Task: estimate the r2SCAN+U result for Eu2NiMnO6 double perovskite.
Answer: electrons per atom (filled shells, Mn 3d) 4.8, band centre from the valence band top (filled shells, Mn 3d) -4.15 eV, electrons per atom (filled shells, O 2p) 4.9 and band centre from the valence band top (filled shells, O 2p) -2.85 eV

Task: estimate the r2SCAN+rVV10 result for YPtBi (F-43m).
Answer: nearest neighbours (Pt–Bi) 2.89 Å and nearest neighbours (Y–Pt) 2.89 Å

Task: estimate the r2SCAN+rVV10 result for Ba2TbInSe5 (Cmc21, #36).
Answer: bulk modulus 41 GPa

Q: What does r2SCAN give for ScPt2B (P6222, #180)?
A: The interband ε2 (3 eV) is 14 and the interband ε2 (5 eV) is 11.

Q: What does r2SCAN give for SrZrV2O8 (P-3m1, #164)?
A: The gap slope with pressure is 10.3 meV/GPa, the calculated gap slope with log volume is -0.78 eV, the calculated least direct gap slope with log volume is -0.78 eV and the hydrostatic bulk modulus is 75.1 GPa.

Q: What does r2SCAN give for Y2Sc2Si2N (I4/mmm, #139)?
A: The site moments (Y) is 0.09 μB and the site moments (Sc) is 0.06 μB.

Task: estimate the r2SCAN result for Ti3Ir2Si3 (Cmcm).
Answer: unscreened plasma energy of free electrons 3.09 eV, least unscreened plasma energy over polarisations 2.95 eV, lowest plasmon 20.98 eV, sunlight absorbed by an opaque piece 47 %, daylight through a 10 nm film 21 % and width of hyperbolic range 0.00 eV

Q: What does r2SCAN give for Nb2MoSn (P42/mmc, #131)?
A: The wavelength (dip in reflectance) is 600 nm and the reflectance (dip in reflectance) is 55 %.